Calculated properties

At the r2SCAN level, tetragonal Fe₂CoNiPd₄P₄ (I-42m) ([100], [001] shear strain component = +4.5%) shows a mean distance to the nearest neighbour of 2.222 Å, a shortest distance from Co to its first shell of neighbours of 2.161 Å and a longest distance from Co to its first shell of neighbours of 2.171 Å.
According to r2SCAN, rhombohedral BaPd₄O₈ (R-3m) (at the lattice parameters of BaNi₄O₈) has a mean distance to the nearest neighbour of 2.019 Å and a mean distance from the Pd site to its 6 nearest neighbours of 2.020 Å.
At the PBEsol level, orthorhombic Lu₃TaO₇ (C222₁) (at the lattice parameters of La₃TaO₇) shows a mean distance to the nearest neighbour of 2.108 Å and a mean distance from the Lu site to its first shell of neighbours of 2.517 Å.
At the r2SCAN level, tetragonal CaGeO (P4/nmm) (at the lattice parameters of CaGeN) shows a mean distance to the nearest neighbour of 2.150 Å and a mean distance from the O site to its first shell of neighbours of 2.136 Å.
According to HSE06, Pb3MgSe2Te2 (R3m) (on the lattice of Pb3CdSe2Te2) has a mean distance to the nearest neighbour of 3.047 Å and a mean distance from the Mg site to its 6 nearest neighbours of 2.961 Å.
According to r2SCAN, orthorhombic TiNiGe (Pnma) (+2% strain along the [010] axis, no transverse cell relaxation) has a mean distance to the nearest neighbour of 2.458 Å, a shortest distance from Ge to its first shell of neighbours of 2.373 Å and a longest distance from Ge to its first shell of neighbours of 2.705 Å.
According to r2SCAN, Hf3TaO (Pm-3m) (+4.5% uniaxial strain along [110], other dimensions held) has a mean distance to the nearest neighbour of 2.422 Å, a shortest distance from Hf to its first shell of neighbours of 2.218 Å and a longest distance from Hf to its first shell of neighbours of 2.268 Å.
At the HSE06 level, tetragonal BaCu₂O₂ (I4₁/amd) ([100], [001] shear strain component = +3%) shows a mean distance to the nearest neighbour of 1.993 Å, a shortest distance from O to its first shell of neighbours of 1.831 Å and a longest distance from O to its first shell of neighbours of 1.839 Å.
According to PBEsol, hexagonal YSH (P6₃/mmc) (at the lattice parameters of CeSH) has a mean distance to the nearest neighbour of 2.457 Å and a mean distance from the Y site to its 3 nearest neighbours of 2.241 Å.
At the r2SCAN level, tetragonal Na₂MgSiSe₄ (I-42m) (at the lattice parameters of Na₂CdSiSe₄) shows a mean distance to the nearest neighbour of 2.554 Å and a mean distance from the Mg site to its 4 nearest neighbours of 2.643 Å.
At the r2SCAN level, trigonal In₃AlAsSb₃ (P3m1) (at the lattice parameters of Ga₃AlAsSb₃) shows a mean distance to the nearest neighbour of 2.577 Å and a mean distance from the In site to its 4 nearest neighbours of 2.633 Å.
At the r2SCAN level, ZrO2 (P42/nmc) (+3% shear strain between [100] and [001]) shows a mean distance to the nearest neighbour of 2.070 Å, a shortest distance from Zr to its first shell of neighbours of 2.068 Å and a longest distance from Zr to its first shell of neighbours of 2.078 Å.
At the r2SCAN level, orthorhombic Cu₂HgSnSe₂Te₂ (Fmm2) (+1% strain along the [010] axis, no transverse cell relaxation) shows a mean distance to the nearest neighbour of 2.541 Å, a shortest distance from Cu to its first shell of neighbours of 2.455 Å and a longest distance from Cu to its first shell of neighbours of 2.571 Å.
According to PBEsol, monoclinic Li₄AgAu₃Se₄ (C2/m) (at the lattice parameters of Li₄AgAu₃S₄) has a mean distance to the nearest neighbour of 2.402 Å and a mean distance from the Se site to its 6 nearest neighbours of 2.417 Å.
At the HSE06 level, triclinic MnIn₂S₂Se₂ (P1) (at the lattice parameters of MnGa₂S₂Se₂) shows a mean distance to the nearest neighbour of 2.438 Å and a mean distance from the In site to its 4 nearest neighbours of 2.498 Å.
At the r2SCAN level, rhombohedral Mg₇CdO₈ (R-3m) (at the lattice parameters of Mg₇ZnO₈) shows a mean distance to the nearest neighbour of 2.088 Å and a mean distance from the Cd site to its 6 nearest neighbours of 2.291 Å.
According to r2SCAN, trigonal Co₂Zn₂Ge (P-3m1) (-2.4% strain along the [11-20] axis, no transverse cell relaxation) has a mean distance to the nearest neighbour of 2.375 Å, a shortest distance from Co to its first shell of neighbours of 2.314 Å and a longest distance from Co to its first shell of neighbours of 2.591 Å.
At the PBEsol level, orthorhombic LaRuC₂ (Amm2) (at the lattice parameters of LaCoC₂) shows a mean distance to the nearest neighbour of 1.840 Å and a mean distance from the Ru site to its 4 nearest neighbours of 1.974 Å.
At the r2SCAN level, tetragonal strontium thioaluminate (SrAl₂S₄) (I422) (+1.6% (110) biaxial strain, out-of-plane dimension fixed) shows a mean distance to the nearest neighbour of 2.402 Å, a shortest distance from Sr to its first shell of neighbours of 3.199 Å and a longest distance from Sr to its first shell of neighbours of 3.223 Å.
According to r2SCAN, orthorhombic K₂TaNbO₆ (Imm2) (-2% (010) biaxial strain) (remark: doubtful: the cell's symmetry or starting geometry may have kept it from a lower structure) has a mean distance to the nearest neighbour of 2.138 Å.
According to r2SCAN, monoclinic AsTe₂ (C2/m) ([001], [010] shear strain component = +3%) has a mean distance to the nearest neighbour of 2.681 Å, a shortest distance from Te to its first shell of neighbours of 2.612 Å and a longest distance from Te to its first shell of neighbours of 3.253 Å.
At the r2SCAN level, trigonal ZrTa₂Rh₉ (P-3m1) (+2% strain along the [11-20] axis, no transverse cell relaxation) shows a mean distance to the nearest neighbour of 2.725 Å, a shortest distance from Ta to its first shell of neighbours of 2.723 Å and a longest distance from Ta to its first shell of neighbours of 2.802 Å.
At the r2SCAN level, orthorhombic HfCu (Pmma) (at the lattice parameters of HfPd) shows a mean distance to the nearest neighbour of 2.794 Å and a mean distance from the Cu site to its 12 nearest neighbours of 2.950 Å.
At the r2SCAN level, rhombohedral HfCoNiSi₃ (R3m) (+1% (0001) biaxial strain, out-of-plane dimension fixed) shows a mean distance to the nearest neighbour of 2.360 Å, a shortest distance from Co to its first shell of neighbours of 2.346 Å and a longest distance from Co to its first shell of neighbours of 2.559 Å.
According to r2SCAN, tetragonal TaMo₄ (I4/m) (+3.6% (001) biaxial strain, out-of-plane dimension fixed) has a mean distance to the nearest neighbour of 2.803 Å, a shortest distance from Mo to its first shell of neighbours of 2.793 Å and a longest distance from Mo to its first shell of neighbours of 2.844 Å.
At the PBEsol level, orthorhombic AsTe₃ (Pmmm) (at the lattice parameters of SbTe₃) shows a mean distance to the nearest neighbour of 3.119 Å and a mean distance from the As site to its 6 nearest neighbours of 3.134 Å.
At the r2SCAN level, trigonal cadmium metaarsenate (CdAs₂O₆) (P-31m) (at the lattice parameters of MgAs₂O₆) shows a mean distance to the nearest neighbour of 1.848 Å and a mean distance from the Cd site to its 6 nearest neighbours of 2.199 Å.
At the PBEsol level, CsK2Ag2H5 (C2/m) (on the lattice of CsK2Na2H5) shows a mean distance to the nearest neighbour of 2.086 Å and a mean distance from the Ag site to its 5 nearest neighbours of 2.153 Å.
At the r2SCAN level, orthorhombic BaCu₂Si (Pmmn) (at the lattice parameters of BaNi₂Si) shows a mean distance to the nearest neighbour of 2.575 Å and a mean distance from the Cu site to its 6 nearest neighbours of 2.415 Å.
According to r2SCAN, orthorhombic Sc₂Se₂Te (Immm) (+1.5% (100) biaxial strain, out-of-plane dimension fixed) has a mean distance to the nearest neighbour of 2.745 Å, a shortest distance from Se to its first shell of neighbours of 2.699 Å and a longest distance from Se to its first shell of neighbours of 2.745 Å.
At the r2SCAN level, monoclinic CaBiS₂Br (C2/m) (+3% (010) biaxial strain, out-of-plane dimension fixed) shows a mean distance to the nearest neighbour of 2.719 Å, a shortest distance from Br to its first shell of neighbours of 2.869 Å and a longest distance from Br to its first shell of neighbours of 2.869 Å.
According to r2SCAN+rVV10, Zr2S2SeTe (P3m1) (on the lattice of Pt2S2SeTe) has a mean distance to the nearest neighbour of 2.578 Å and a mean distance from the Zr site to its 6 nearest neighbours of 2.618 Å.